Computed values

[PBEsol on HSE06 geometries] Al2O3 on In0.5Ga0.5As(001) (cation-term.), model's 27 Al atoms bonded to five O in the amorphous Al2O3 in a stack (remark: atoms' shifts narrowly missed their lab check; one small model of the interface; the alloy is an ordered stand-in; the frozen core made Al's shifts 12% off in test molecules): mean initial-state Al 2p binding energy shift relative to the average in the amorphous Al2O3 interior = 0.02 eV, minimum initial-state ΔBE(Al 2p) vs. mean line in the a-Al2O3 interior = -0.53 eV, max. initial-state Al 2p BE shift (vs. mean BE inside the a-Al2O3) = 0.55 eV